Simulation summary

At the PBEsol level, Pd2CdHg3Al2 (Pm) shows a density of 10.89 g/cm³, a mean distance to the nearest neighbour of 2.642 Å, a lattice constant a of 6.496 Å, a lattice constant b of 3.435 Å, a lattice constant c of 6.720 Å and a β of the conventional cell of 94.44 °.
At the PBEsol level, monoclinic CdO₆Sn₃Zn₂ (Cm, no. 8) shows a density of 5.730 g/cm³, a mean distance to the nearest neighbour of 2.094 Å, a lattice constant a of 14.21 Å, a lattice constant b of 5.435 Å, a lattice constant c of 5.283 Å and a β of the conventional cell of 99.04 °.
According to PBEsol, orthorhombic GeO₄Si (Pmn2₁, no. 31) has a density of 5.281 g/cm³, a mean distance to the nearest neighbour of 1.814 Å, a lattice constant a of 2.785 Å, a lattice constant b of 8.649 Å, a lattice constant c of 4.301 Å and a mean distance from Ge to its 6 nearest neighbours of 1.878 Å.
According to PBE+D3(BJ), Sn3Hf3S6TeSe5 (P31m) has a density of 6.129 g/cm³, a mean distance to the nearest neighbour of 2.616 Å, a lattice constant a of 6.446 Å, a lattice constant c of 12.09 Å, a mean distance from Se to its 3 nearest neighbours of 2.688 Å and a mean distance from Te to its 3 nearest neighbours of 2.888 Å.
According to PBE, Cu2AlGaS4 (I-4) has a density of 3.850 g/cm³, a mean distance to the nearest neighbour of 2.297 Å, a lattice constant a of 5.356 Å, a lattice constant c of 10.59 Å, a mean distance from Ga to its 4 nearest neighbours of 2.319 Å and a mean distance from Al to its 4 nearest neighbours of 2.284 Å.
At the PBEsol level, SiGe3 (P-4m2) shows a density of 4.602 g/cm³, a mean distance to the nearest neighbour of 2.424 Å, a mean distance from Ge to its 4 nearest neighbours of 2.440 Å and a mean distance from Si to its 4 nearest neighbours of 2.415 Å.
According to PBE, tetragonal CoFe₃MnNi₃ (P4̄m2, no. 115) has a density of 8.272 g/cm³, a mean distance to the nearest neighbour of 2.486 Å, a lattice constant a of 3.536 Å, a lattice constant c of 7.347 Å, a mean distance from Ni to its 12 nearest neighbours of 2.520 Å and a mean distance from Fe to its 12 nearest neighbours of 2.547 Å.
At the r2SCAN level, SnGeSi10 (Pm) shows a density of 3.062 g/cm³, a mean distance to the nearest neighbour of 2.372 Å, a lattice constant a of 5.542 Å, a lattice constant b of 3.921 Å, a lattice constant c of 11.78 Å and a β of the conventional cell of 90.01 °.
At the PBEsol level, cubic C₂CdMgSc₆ (Fm3̄m, no. 225) shows a density of 3.806 g/cm³, a mean distance to the nearest neighbour of 2.461 Å, a lattice constant a of 9.091 Å, a mean distance from Cd to its 12 nearest neighbours of 3.214 Å and a mean distance from Mg to its 12 nearest neighbours of 3.214 Å.
According to PBE, triclinic Al₂As₅In₄P (P1, no. 1) has a density of 4.746 g/cm³, a mean distance to the nearest neighbour of 2.509 Å, a lattice constant a of 7.322 Å, a lattice constant b of 7.324 Å, a lattice constant c of 7.327 Å and a mean distance from In to its 4 nearest neighbours of 2.652 Å.
At the PBEsol level, rhombohedral Cd₃STe₃Zn (R3m, no. 160) shows a density of 5.648 g/cm³, a mean distance to the nearest neighbour of 2.551 Å, a lattice constant a of 8.815 Å, a lattice constant c of 10.71 Å, a mean distance from Te to its 4 nearest neighbours of 2.754 Å and a mean distance from S to its 4 nearest neighbours of 2.528 Å.
At the PBEsol level, cubic Ge₅Si₃ (P4̄3m, no. 215) shows a density of 4.293 g/cm³, a mean distance to the nearest neighbour of 2.408 Å, a lattice constant a of 5.572 Å, a mean distance from Si to its 4 nearest neighbours of 2.404 Å and a mean distance from Ge to its 4 nearest neighbours of 2.419 Å.
At the PBE level, SnGeBi2Sb2Te8 (P2) shows a density of 6.350 g/cm³, a mean distance to the nearest neighbour of 2.937 Å, a lattice constant a of 7.506 Å, a lattice constant b of 9.202 Å, a lattice constant c of 7.523 Å and a β of the conventional cell of 109.4 °.
At the PBEsol level, monoclinic Ga₂Li₂S₃Se (Cm, no. 8) shows a density of 3.306 g/cm³, a mean distance to the nearest neighbour of 2.288 Å, a lattice constant a of 13.16 Å, a lattice constant b of 3.832 Å, a lattice constant c of 6.638 Å and a β of the conventional cell of 99.73 °.
At the PBEsol level, monoclinic HfO₈TiV₂ (Pm, no. 6) shows a density of 3.801 g/cm³, a mean distance to the nearest neighbour of 1.830 Å, a lattice constant a of 5.862 Å, a lattice constant b of 3.799 Å, a lattice constant c of 8.952 Å and a β of the conventional cell of 90.62 °.
According to PBEsol, orthorhombic AgCd₂Sc₃Sn₃ (Amm2, no. 38) has a density of 6.963 g/cm³, a mean distance to the nearest neighbour of 2.839 Å, a lattice constant a of 4.266 Å, a lattice constant b of 12.91 Å, a lattice constant c of 7.132 Å and a mean distance from Ag to its 12 nearest neighbours of 3.105 Å.
According to PBE, rhombohedral La₃LuO₆ (R3̄, no. 148) has a density of 6.611 g/cm³, a mean distance to the nearest neighbour of 2.284 Å, a lattice constant a of 10.11 Å, a lattice constant c of 11.71 Å and a mean distance from Lu to its 6 nearest neighbours of 2.243 Å.
At the PBEsol level, orthorhombic As₅GaIn₄ (Imm2, no. 44) shows a density of 5.541 g/cm³, a mean distance to the nearest neighbour of 2.564 Å, a lattice constant a of 4.252 Å, a lattice constant b of 21.25 Å, a lattice constant c of 5.995 Å and a mean distance from As to its 4 nearest neighbours of 2.602 Å.
At the PBEsol level, orthorhombic NbS₈TaV₂ (Immm, no. 71) shows a density of 4.787 g/cm³, a mean distance to the nearest neighbour of 2.327 Å, a lattice constant a of 6.473 Å, a lattice constant b of 8.190 Å, a lattice constant c of 8.275 Å and a mean distance from Nb to its 6 nearest neighbours of 2.416 Å.
At the r2SCAN level, AlGaAs2 (Cm) shows a density of 4.487 g/cm³, a mean distance to the nearest neighbour of 2.454 Å, a lattice constant a of 20.83 Å, a lattice constant b of 4.015 Å, a lattice constant c of 6.943 Å and a β of the conventional cell of 109.4 °.
At the r2SCAN level, orthorhombic Cd₄HgSe₅ (Imm2, no. 44) shows a density of 5.971 g/cm³, a mean distance to the nearest neighbour of 2.660 Å, a lattice constant a of 4.352 Å, a lattice constant b of 21.74 Å, a lattice constant c of 6.144 Å and a mean distance from Se to its 4 nearest neighbours of 2.663 Å.
At the PBEsol level, monoclinic Cd₃Mg₂O₆Zn (Cm, no. 8) shows a density of 5.444 g/cm³, a mean distance to the nearest neighbour of 2.026 Å, a lattice constant a of 12.62 Å, a lattice constant b of 3.400 Å, a lattice constant c of 8.025 Å and a β of the conventional cell of 104.2 °.
At the r2SCAN level, hexagonal N₆NbTa₄V (P6̄, no. 174) shows a density of 11.86 g/cm³, a mean distance to the nearest neighbour of 2.068 Å, a lattice constant a of 5.173 Å, a lattice constant c of 5.749 Å, a mean distance from V to its 6 nearest neighbours of 2.127 Å and a mean distance from Nb to its 6 nearest neighbours of 2.160 Å.
At the PBE level, monoclinic As₄GaIn₅PSb (Cm, no. 8) shows a density of 5.208 g/cm³, a mean distance to the nearest neighbour of 2.612 Å, a lattice constant a of 14.41 Å, a lattice constant b of 4.349 Å, a lattice constant c of 12.33 Å and a β of the conventional cell of 115.2 °.
At the PBE level, orthorhombic GeO₈SiSn₂ (Pmmm, no. 47) shows a density of 6.035 g/cm³, a mean distance to the nearest neighbour of 1.902 Å, a lattice constant a of 3.035 Å, a lattice constant b of 6.424 Å, a lattice constant c of 6.579 Å and a mean distance from Ge to its 6 nearest neighbours of 1.918 Å.
According to r2SCAN+D3(BJ), monoclinic S₅Te₃Ti₂W₂ (Cm, no. 8) has a density of 6.573 g/cm³, a mean distance to the nearest neighbour of 2.482 Å, a lattice constant a of 26.15 Å, a lattice constant b of 3.312 Å, a lattice constant c of 5.932 Å and a β of the conventional cell of 98.15 °.
According to PBE, monoclinic GdIn₂O₆Y (Cm, no. 8) has a density of 6.439 g/cm³, a mean distance to the nearest neighbour of 2.166 Å, a lattice constant a of 12.35 Å, a lattice constant b of 3.420 Å, a lattice constant c of 7.252 Å and a β of the conventional cell of 105.6 °.
At the PBEsol level, monoclinic Ag₂Co₂Ge₃Si (Pm, no. 6) shows a density of 8.121 g/cm³, a mean distance to the nearest neighbour of 2.378 Å, a lattice constant a of 5.483 Å, a lattice constant b of 3.420 Å, a lattice constant c of 6.320 Å and a β of the conventional cell of 90.28 °.
At the PBEsol level, tetragonal Hf₃O₈Zr (I4̄2m, no. 121) shows a density of 9.541 g/cm³, a mean distance to the nearest neighbour of 2.070 Å, a lattice constant a of 5.052 Å, a lattice constant c of 10.29 Å and a mean distance from Zr to its 4 nearest neighbours of 2.062 Å.
According to r2SCAN, monoclinic BrCa₂I₃ (C2/m, no. 12) has a density of 3.764 g/cm³, a mean distance to the nearest neighbour of 3.028 Å, a lattice constant a of 14.14 Å, a lattice constant b of 9.090 Å, a lattice constant c of 10.02 Å and a β of the conventional cell of 132.2 °.
According to r2SCAN, rhombohedral HgMg₃S₈Zn₄ (R3m, no. 160) has a density of 3.834 g/cm³, a mean distance to the nearest neighbour of 2.367 Å, a lattice constant a of 7.831 Å, a lattice constant c of 19.36 Å, a mean distance from Hg to its 4 nearest neighbours of 2.526 Å and a mean distance from Mg to its 4 nearest neighbours of 2.422 Å.
At the PBEsol level, monoclinic AlGaP₂ (Cm, no. 8) shows a density of 3.248 g/cm³, a mean distance to the nearest neighbour of 2.360 Å, a lattice constant a of 12.79 Å, a lattice constant b of 3.858 Å, a lattice constant c of 10.90 Å and a β of the conventional cell of 115.2 °.